{"compound": "CsAu", "space_group": "Pm-3m", "system": "-2.4% uniaxial strain parallel to [001]", "method": "PBE", "remark": "doubtful", "effective mass of electrons [m_e]": 0.23}
{"compound": "B2AsSb", "space_group": "R3m", "system": "-0.75% uniaxial strain along [0001]", "method": "PBEsol", "effective mass of electrons [m_e]": 0.30}
{"compound": "zinc-blende CdTe", "space_group": "F-43m", "method": "PBE+D3", "effective mass of electrons [m_e]": 0.07, "experiment": "electron mass = 0.1 m_e (298 K)"}
{"compound": "zinc-blende SiGe", "space_group": "F-43m", "system": "at 0.5 GPa", "method": "optB86b-vdW", "effective mass of electrons [m_e]": 0.27}
{"compound": "hexagonal Li3Sb", "method": "BLYP+D3(BJ)", "effective mass of electrons [m_e]": 0.28}
{"compound": "rutile SnO2", "space_group": "P42/mnm", "system": "(001) biaxial strain, ε = -0.75%", "method": "AM05", "effective mass of electrons [m_e]": 0.14, "experiment": "unstrained SnO2 (P42/mnm): electron mass = 0.3 m_e (density-of-states)"}
{"compound": "cuprite Cu2O", "method": "SCAN", "effective mass of electrons [m_e]": 0.93, "experiment": "electron mass = 1 m_e"}
{"compound": "wurtzite AlN", "method": "BLYP", "effective mass of electrons [m_e]": 0.31}
{"compound": "ScAlN2", "space_group": "P4/mmm", "system": "+2.4% uniaxial strain parallel to [110]", "method": "PBE", "effective mass of electrons [m_e]": 0.25}
{"compound": "RbICl2", "space_group": "R-3m", "method": "PBEsol", "effective mass of electrons [m_e]": 0.87}
{"compound": "MgZnAl4O8", "space_group": "F-43m", "method": "AM05", "effective mass of electrons [m_e]": 0.36}
{"compound": "hexagonal Na3Sb", "method": "r²SCAN", "effective mass of electrons [m_e]": 0.12}
{"compound": "HfNiGe", "space_group": "F-43m", "method": "PBEsol", "effective mass of electrons [m_e]": 0.60}
{"compound": "wurtzite BP", "system": "(11-20) biaxial strain, ε∥ = +2.4%, ε⊥ = 0", "method": "PBEsol", "effective mass of electrons [m_e]": 0.35, "experiment": "unstrained BP (zincblende, F-43m): electron mass = 0.67 m_e (300 K)"}
{"compound": "LiCdAs", "space_group": "F-43m", "system": "cell parameters taken from LiZnAs", "method": "PBEsol+D3", "effective mass of electrons [m_e]": 0.06}
{"compound": "MgCN2", "space_group": "R-3m", "system": "(0001) biaxial strain, ε = +2.4%", "method": "PBE", "effective mass of electrons [m_e]": 0.92}
{"compound": "MgZn2O3", "space_group": "I4/mmm", "method": "LDA", "effective mass of electrons [m_e]": 0.25}
{"compound": "YAlN2", "space_group": "P3m1", "system": "(0001) biaxial strain, ε∥ = +3%, ε⊥ = 0", "method": "r²SCAN", "effective mass of electrons [m_e]": 0.23}
{"compound": "RbLaS2", "space_group": "R-3m", "system": "cell parameters taken from KLaS2", "method": "LDA", "effective mass of electrons [m_e]": 0.55}
{"compound": "half-Heusler ZrCoSb", "space_group": "F-43m", "system": "on the lattice of ZrCoBi", "method": "LDA", "effective mass of electrons [m_e]": 1.73}
{"compound": "GeSiC2", "space_group": "P-6m2", "system": "-3% uniaxial strain along [1-100]", "method": "PBE+D3(BJ)", "effective mass of electrons [m_e]": 0.45}
{"compound": "CsNaS", "space_group": "P4/nmm", "system": "pressure: 1 GPa", "method": "PBEsol", "effective mass of electrons [m_e]": 0.60}
{"compound": "β-SiC", "method": "PBE+D3", "remark": "doubtful", "effective mass of electrons [m_e]": 0.29, "experiment": "electron mass = 0.31 m_e (zincblende)"}
{"compound": "InAl2P3", "space_group": "I-4m2", "system": "cell parameters taken from InAl2As3", "method": "SCAN", "effective mass of electrons [m_e]": 0.13}
{"compound": "Rb2AgBiCl6", "space_group": "Fm-3m", "system": "cell parameters taken from Cs2AgBiCl6", "method": "r²SCAN", "effective mass of electrons [m_e]": 0.38}
{"compound": "In2GaP2As", "space_group": "I-4m2", "method": "PBEsol", "effective mass of electrons [m_e]": 0.04}
{"compound": "InAl2N3", "space_group": "I-4m2", "system": "-4.5% biaxial strain in the (001) plane", "method": "optB88-vdW", "effective mass of electrons [m_e]": 0.23}
{"compound": "ScGaAlN3", "space_group": "I4mm", "system": "under +3% shear between [110] and [001]", "method": "SCAN", "remark": "doubtful", "effective mass of electrons [m_e]": 0.31}
{"compound": "MgZnSe2", "space_group": "R-3m", "system": "under +3.38% shear between [11-20] and [0001]", "method": "PBEsol", "remark": "doubtful", "effective mass of electrons [m_e]": 0.34}
{"compound": "InAl2P2As", "space_group": "P3m1", "method": "r²SCAN", "effective mass of electrons [m_e]": 0.34}
{"compound": "BAlP2", "space_group": "P-4m2", "method": "AM05", "effective mass of electrons [m_e]": 0.35}
{"compound": "Ca2MgWO6", "space_group": "Fm-3m", "method": "vdW-DF2", "remark": "doubtful", "effective mass of electrons [m_e]": 1.22}